Calculated properties

Formula; System; Method; Remark; ⁶⁹Ga isotropic hyperfine coupling [MHz]; Dipolar hyperfine coupling T(⁶⁹Ga) (A∥ = A_iso + 2T) [MHz]
GaN; Fe–N complex (Fe(Ga)–N(i)), charge 0, spin 2, about Cs symmetry, nucleus: Ga with 4 N at 1.94 to 1.96 Å, 3.16 Å from the atom with the most spin, mean of 2 alike; PBEsol on HSE06 geometries; the isotropic part lacks core polarization; 13.4; 1.16